First-principles data

We ran r2SCAN+rVV10 on the band of the Si-O stretch of O bonded to Hf and Si (mixed with the bend of OH bonded to Hf and Si; the higher in wavenumber of 2 such; one mode per cell) at the reacting site after the step O-H* + O-Hf(OH)3* → (O)2Hf(OH)2* + H2O (earlier: HfCl4 binds at O-H and loses Cl as HCl, then H2O replaces the grafted group's Cl with OH, releasing HCl (three times)) on amorphous SiO2 with 4.1 OH/nm² (supercell cross-section 1.5 nm²) (remark: such values missed their lab check in r2SCAN+rVV10; one small patch, and a learned potential made the glass; the product may have lower forms) and found that its harmonic vibrational frequency is 1077 cm-1 and its harmonic frequency ω of the deuterated analog (D for H) is 1066 cm-1.
When a pair made of F at an interstitial site and Mg incorporated on the Si sublattice in 4H-SiC (minimum-energy configuration at every charge state) is calculated with HSEsol (remark: not checked against measurements), the lowest eigenvalue of the elastic dipole tensor in charge state 0 (positive for lattice expansion) is 16.7 eV, the second-largest principal component of the elastic dipole tensor for charge state 0 (positive if the defect expands the lattice) is 20.8 eV and the maximum eigenvalue of the elastic dipole tensor Pij for q = 0 (positive = expansive) is 28.6 eV.
We ran DFT-PBEsol on polar orthorhombic (Pca21) ZrO2 ((011) film at -2% biaxial strain, uniform polarization reversal with oxygen crossing the cation planes, through Pbcm) (remark: not checked against measurements) and found that its polarization reversal barrier is 129.8 meV per formula unit and its half the switched polarization along c is 64.7 μC/cm².
When an O atom (bonded to 2 In and 1 Ga; 3.42 Å from the defect) at an O vacancy with one H 3.7 Å away (charge -1; as H on metal; the missing O was bonded to 1 In and 2 Zn; the metals nearest to the vacant site are In at 1.7 Å, Zn at 1.8 Å, Zn at 1.9 Å, Zn at 2.5 Å and Zn at 3.2 Å) in reduced-density amorphous InGaZnO4 (ρ = 5.24 g cm⁻³) is calculated with DFT-r2SCAN (remark: such values missed their lab check; a learned potential made the glass; metals trap two of the electrons, and in HSE06 such forms are almost never as stable as charge +1), the C_Q(¹⁷O) is 5.54 MHz and the asymmetry ηQ of the quadrupole coupling tensor is 0.60.
We ran LAK on r2SCAN geometries on an O atom (bonded to 2 Ga and 1 Zn; 3.72 Å from the defect) at interstitial H (charge -1; as H on metal; nearest metals In at 1.9 Å, Ga at 1.9 Å, Zn at 2.6 Å, Ga at 2.8 Å and Zn at 3.1 Å) in a-InGaZnO (In:Ga:Zn = 1:4:1) (remark: such values missed their lab check; a learned potential made the glass; usually not the lowest form at this charge; includes a lasting rearrangement of the glass) and found that its C_Q(¹⁷O) is 4.47 MHz.
We ran DFT-HSE06 on an Al atom (bonded to 5 O at 1.82 to 1.92 Å; 4.6 Å from the defect's centre; 2.2 Å into the amorphous Al2O3 from the interface) at an O vacancy with added H (charge +3; 2.6 Å into the amorphous Al2O3 from the interface) in a stack of a-Al2O3/a-InGaZn4O7 stack (remark: one small model of the interface; includes a wider rearrangement of the stack; atoms move off their sites; the passivant doesn't stay bonded at the defect) and found that its IAO-derived net atomic charge q(Al) in the ground state is 1.25 e.
We ran DFT-HSE06 on a pair made of H at an interstitial site and Ti incorporated on the Hf sublattice in polar orthorhombic HfO2 (Pca21) (charge -2, spin 1/2, about C1 symmetry, nucleus: O with 2 Hf at 2.02 to 2.12 Å and 1 Ti at 2.12 Å, 2.12 Å from the atom with the most spin) (remark: the electron may be partly the host's own) and found that its ¹⁷O Fermi contact term is 2.31 MHz, its uniaxial hyperfine constant b of the oxygen-17 nucleus (A∥ = a + 2b) is -2.03 MHz, its oxygen-17 quadrupole coupling constant (QCC) is 1.79 MHz, its asymmetry of the EFG tensor is 0.61, its integrated spin magnetization in the atom's Voronoi volume is 0.014 electrons and its integrated p spin density inside the atomic PAW sphere is 0.002 electrons.
When the reaction Sc(CF3COO)2* + F* + CF3COOH(g) → Sc(CF3COO)3* + HF(g) at a top Sc atom (originally bonded to 5 F) on five-coordinate site of ScF3(100) (1.62 nm^2 surface supercell) is calculated with r2SCAN+rVV10 (remark: not checked against measurements; a state may be metastable; includes a rearrangement of the surface), the ΔE of ligand uptake is -0.15 eV.
We ran DFT-HSE06 on the H interstitial near the SiO2/4H-SiC(1-100) interface (5.6 Å into the 4H-SiC from interface 2, bonded to 1 C at charge +1, bonded to 4 Si at charge -1) (remark: one site in one model) and found that its M_tot (spin) for charge state -1 is 0.00 Bohr magnetons, its shortest interatomic distance from the H atom to a bonded neighbour, Si, charge state -1 is 1.772 Å and its intrinsic atomic orbital (IAO) partial charge of H in charge state -1 is -0.31 e.
We ran B3LYP-D4/C-PCM with no outer waters on [WF(OH)4(H2O)]⁻ in aqueous solution (triplet state, octahedral geometry) and found that its internuclear distance of the W–F bond is 2.068 Å, its smallest W–O bond length to a hydroxido ligand is 1.953 Å, its greatest tungsten–oxygen distance to coordinated OH⁻ is 2.070 Å and its W–O(water) bond distance is 2.318 Å.
We ran LAK on r2SCAN geometries on InSb (F-43m) with Te on 3.12% of the Sb sites (4.5×10²⁰ cm⁻³) (periodic array of neutral dopants, at the undoped r2SCAN+rVV10 lattice, no spin-orbit coupling) (remark: not checked against measurements; the sampled k-points may miss some valleys) and found that its penetration of the Fermi level into the conduction band is 0.867 eV.
When an O atom (bonded to 2 Ga and 1 Zn; 3.31 Å from the defect) at interstitial H (charge -1; as a hydroxyl; nearest metals Zn at 2.4 Å, Zn at 2.5 Å, Ga at 2.6 Å, Ga at 2.8 Å and Zn at 3.0 Å) in amorphous gallium zinc oxide with an atomic Ga:Zn ratio of 1:1 is calculated with DFT-r2SCAN (remark: such values missed their lab check; a learned potential made the glass; metals trap two of the electrons; includes a lasting rearrangement of the glass), the C_Q(¹⁷O) is 4.77 MHz and the asymmetry ηQ of the quadrupole coupling tensor is 0.60.